A slab cut parallel to the (001) plane of RbBH4 (roughly 10 angstroms thick, using the ordered phase's crystallographic axes) was studied in revPBE, where its electron affinity equals 0.90 eV. The I_Te defect in a sheet of WTe2 (in-plane strain ε_xx = ε_yy = +2%, 4.17% I) was studied in PBEsol, where its theoretical widest gap near the Fermi level equals 0.970 eV and its theoretical gap between filled and empty levels equals 0.000 eV. Within PBE, Ga substituting for Si (site 6 of 7) in GeSi7C8 (P3m1) (14.3% Ga) (remark: doubtful) is found to have a net spin moment of the cell of 0.153 μB and a largest spin moment on one atom of 0.023 μB. ordered Mg0.5Zn0.5O (No. 156) was studied in vdW-DF2, where its bulk modulus equals 114 GPa. A free-standing 2D crystal of LiOH (No. 129) (3-layer slab) was studied in MACE-MPA-0+D3(BJ) (machine-learned potential), where its cleavage energy equals 0.32 J/m². SnO2 (0001) (No. 154) (6.3 Å thick film) was studied in SCAN, where its electron affinity equals 6.39 eV. As measured, SnO2 (P42/mnm) has an electron affinity of 4.3 eV. Within r2SCAN+rVV10, a sheet of BiSbSe3 (R3m) (1 layer) is found to have a cleavage energy of 0.30 J/m². Within PBE, the F_N defect (site 5 of 6) in Mo7CrN8 (No. 8) (1/16 substitution) is found to have a lattice constant a of 9.962 Å, a lattice constant b of 5.724 Å, a lattice constant c of 5.659 Å, a mean distance from the doped site to its 6 nearest neighbours of 2.366 Å and a change in volume per atom of 1.707 %.